{"formula": "Ga2Al3P4As", "sg": "Cm", "case": "(010) surface, 3.9 Å film", "xc": "PBEsol", "average nearest-neighbor distance [Å]": 2.304, "slab thickness between the outermost nuclei [Å]": 2.821, "closest atom–atom distance [Å]": 2.283}
{"formula": "titanium nickel silicide (TiNiSi₄)", "sg": "R3̄m, No. 166", "case": "(112̄0) surface, 7.3 Å slab", "xc": "PBEsol", "surface energy γ [J m⁻²]": 1.6}
{"formula": "cobalt zinc oxide (CoZnO₃)", "sg": "R3̄, No. 148", "xc": "PBE", "highest spin moment of any atom [μB]": 0.692}
{"formula": "Ge₂SeS₃", "sg": "Cm, No. 8", "xc": "r²SCAN+D3(BJ)", "remark": "doubtful: it includes the strain energy of another functional's geometry", "formation energy [eV per atom]": -0.4}
{"formula": "indium gallium oxide (In₃GaO₆)", "sg": "R3, No. 146", "case": "neutral Cu at an interstitial site, supercell size: 40 atoms", "xc": "PBE", "max. displacement of host atoms [Å]": 0.332}
{"formula": "double perovskite Ba₂ScNbO₆", "sg": "Fm3̄m, No. 225", "xc": "RPBE", "computed maximum gap around the Fermi energy [eV]": 2.741, "computed electronic gap between occupied and empty levels [eV]": 2.741}
{"formula": "lithium iron(III) oxide", "sg": "I4₁/amd, No. 141", "case": "(001) surface, 6.1 Å slab", "xc": "PBEsol", "surface energy γ [J m⁻²]": 0.7}
{"formula": "strontium manganese arsenide (SrMn₂As₂)", "sg": "P3̄m1, No. 164", "case": "P at the As position, 1-in-12 replacement", "xc": "MACE-MPA-0 (machine-learned potential)", "remark": "not the ground state", "substitution energy [eV]": -0.4}
{"formula": "indium", "sg": "I4/mmm, No. 139", "case": "(001) surface, 6.7 Å slab", "xc": "r2SCAN", "surface energy γ [J m⁻²]": 0.4, "experimental value": "In (I4/mmm): mean surface energy = 0.63 J/m² (generally measured just below melting point)"}
{"formula": "Hf₂Zr₃C₂N₃", "sg": "Immm, No. 71", "case": "(010) surface, 9.1 Å slab", "xc": "PBE", "electronic DOS in a window of about ±0.2 eV centered on the Fermi energy [states/eV per atom]": 0.169}
{"formula": "cubic perovskite lead metastannate", "case": "neutral Sn vacancy, 40-atom supercell, referenced to the pure elements", "xc": "PBEsol", "E_f [eV]": 9.9}
{"formula": "titanium niobium oxide (TiNbO₄)", "sg": "I4̄m2, No. 119", "case": "(100) surface, 5.9 Å slab", "xc": "revPBE", "WF [eV]": 3.2}